Simulation summary

When SnAg2YCl8 (P2/m, no. 10) is calculated with r2SCAN+rVV10, the E_form is -1.47 eV/atom.